| Formula | Symmetry | System | Theory | Remark | Result |
|---|---|---|---|---|---|
| Re2O4Cl5 | P1 | (001) in-plane biaxial strain of +0.75% | r²SCAN+rVV10 | doubtful | hole eff. mass (directional harmonic avg.) 5.436 mₑ |
| Ca2SbTaO6 | I4/m | - | r2SCAN | - | hole eff. mass (directional harmonic avg.) 0.384 mₑ |
| Si3CO8 | C2 | - | PBEsol | - | hole eff. mass (directional harmonic avg.) 2.240 mₑ |
| Zn2Hg2CdS5 | Imm2 | - | r2SCAN | - | hole eff. mass (directional harmonic avg.) 0.317 mₑ |
| HgCd2BeTe4 | Pm | - | PBE | - | hole eff. mass (directional harmonic avg.) 0.143 mₑ |
| SrBaF2Cl2 | R-3m | - | PBE | doubtful | hole eff. mass (directional harmonic avg.) 4.667 mₑ |
| ZrHfSr2O6 | I4/m | - | PBEsol | doubtful | hole eff. mass (directional harmonic avg.) 2.551 mₑ |
| InScN2 | Cm | -2.4% strain applied along the [100] axis | PBE | - | hole eff. mass (directional harmonic avg.) 0.915 mₑ |
| Ge3Br2I4 | P-3m1 | - | rSCAN | - | hole eff. mass (directional harmonic avg.) 1.375 mₑ |
| GeSi2 | Cm | - | vdW-DF-cx | - | hole eff. mass (directional harmonic avg.) 0.185 mₑ |
| Ta2LiKO6 | R3 | +3% uniaxial deformation along [0001], cell otherwise fixed | PBEsol | - | hole eff. mass (directional harmonic avg.) 1.704 mₑ; strain energy 6.622 meV/atom; stress along the uniaxial loading direction (positive for tension) 5.907 GPa |
| ScGe2TaO6 | Fm-3m | - | LDA | doubtful | hole eff. mass (directional harmonic avg.) 1.534 mₑ |
| VNbO5 | Pm | +1.6% biaxial strain in the (001) plane | PBEsol | - | hole eff. mass (directional harmonic avg.) 2.079 mₑ; strain energy 4.669 meV/atom; mean biaxial stress (tension positive) 4.043 GPa |
| NaLiS2 | P3m1 | +0.5% biaxial strain in the (0001) plane | PBEsol | doubtful: the differences between the cells may be largely numerical noise or rounding | hole eff. mass (directional harmonic avg.) 1.320 mₑ |
| GeSi2N4 | Pm | -1% strain applied along the [001] axis | GFN1-xTB (tight binding) | - | hole eff. mass (directional harmonic avg.) 1.954 mₑ; strain energy 0.703 meV/atom; stress along the uniaxial loading direction (positive for tension) -1.894 GPa |
| CdCs3Cl5 | I4/mcm | - | PBE | doubtful | hole eff. mass (directional harmonic avg.) 3.154 mₑ |